r2SCAN+U predicts that Ga2AlVO6 (C2/c) (at 600 K) has a lattice thermal conductivity within one 100 nm grain (a) of 5.0 W/(m K), a lattice thermal conductivity within one 100 nm grain (b) of 6.0 W/(m K) and a lattice thermal conductivity within one 100 nm grain (c) of 7.6 W/(m K). r²SCAN predicts that MgBa<sub>2</sub>O<sub>3</sub> (C2/c, monoclinic) (at T = 300 K) has a lattice thermal conductivity within one 100 nm grain (a) of 1.7 W/(m K), a lattice thermal conductivity within one 100 nm grain (b) of 1.4 W/(m K) and a lattice thermal conductivity within one 100 nm grain (c) of 1.8 W/(m K). r²SCAN gives BaBiO(BO3) (C2/m) (at 300 K) a lattice thermal conductivity within one 100 nm grain (a) of 0.78 W/(m K), a lattice thermal conductivity within one 100 nm grain (b) of 2.8 W/(m K) and a lattice thermal conductivity within one 100 nm grain (c) of 1.1 W/(m K). r2SCAN+rVV10 predicts that BaP (Pbca, orthorhombic) (at T = 300 K) has a lattice thermal conductivity within one 100 nm grain (a) of 2.2 W/(m K), a lattice thermal conductivity within one 100 nm grain (b) of 1.9 W/(m K) and a lattice thermal conductivity within one 100 nm grain (c) of 1.1 W/(m K). r²SCAN gives TiMn<sub>3</sub>S<sub>6</sub> (R3, rhombohedral) (at T = 300 K) (remark: metallic, and in good metals electrons carry most of the heat; the lattice part leaves out scattering by electrons, so may be too high) a lattice thermal conductivity within one 100 nm grain (a) of 2.1 W/(m K), a lattice thermal conductivity within one 100 nm grain (b) of 2.1 W/(m K) and a lattice thermal conductivity within one 100 nm grain (c) of 2.7 W/(m K). r²SCAN gives Sc<sub>2</sub>BaS<sub>4</sub> (Cmcm, orthorhombic) (at T = 600 K) a lattice thermal conductivity within one 100 nm grain (a) of 1.7 W/(m K), a lattice thermal conductivity within one 100 nm grain (b) of 0.90 W/(m K) and a lattice thermal conductivity within one 100 nm grain (c) of 1.3 W/(m K). r2SCAN+rVV10 predicts that UMgBa<sub>3</sub>S<sub>6</sub> (R-3c, rhombohedral) (at T = 300 K) has a lattice thermal conductivity within one 100 nm grain (a) of 1.2 W/(m K), a lattice thermal conductivity within one 100 nm grain (b) of 1.2 W/(m K) and a lattice thermal conductivity within one 100 nm grain (c) of 1.8 W/(m K). r2SCAN+U gives FeMg<sub>7</sub>Si<sub>4</sub>O<sub>16</sub> (P-1, triclinic) (at T = 600 K) a lattice thermal conductivity within one 100 nm grain (a) of 4.5 W/(m K), a lattice thermal conductivity within one 100 nm grain (b) of 4.2 W/(m K) and a lattice thermal conductivity within one 100 nm grain (c) of 2.2 W/(m K). r2SCAN+U gives Mg₆NiMnO₈ (P4/mmm, No. 123) (at a temperature of 600 K) a lattice thermal conductivity within one 100 nm grain (a) of 8.0 W/(m K), a lattice thermal conductivity within one 100 nm grain (b) of 8.0 W/(m K) and a lattice thermal conductivity within one 100 nm grain (c) of 5.1 W/(m K). r2SCAN+rVV10 gives SnGaBa<sub>2</sub>As (P2<sub>1</sub>/m, monoclinic) (at T = 300 K) a lattice thermal conductivity within one 100 nm grain (a) of 0.69 W/(m K), a lattice thermal conductivity within one 100 nm grain (b) of 2.1 W/(m K) and a lattice thermal conductivity within one 100 nm grain (c) of 0.85 W/(m K). r2SCAN+rVV10 predicts that FeKSe<sub>2</sub> (C2/c, monoclinic) (at T = 300 K) has a lattice thermal conductivity within one 100 nm grain (a) of 0.82 W/(m K), a lattice thermal conductivity within one 100 nm grain (b) of 0.51 W/(m K) and a lattice thermal conductivity within one 100 nm grain (c) of 2.0 W/(m K). r2SCAN+rVV10 gives CdHgTe<sub>2</sub> (Pnma, orthorhombic) (at T = 300 K) a lattice thermal conductivity within one 100 nm grain (a) of 0.20 W/(m K), a lattice thermal conductivity within one 100 nm grain (b) of 0.63 W/(m K) and a lattice thermal conductivity within one 100 nm grain (c) of 0.17 W/(m K).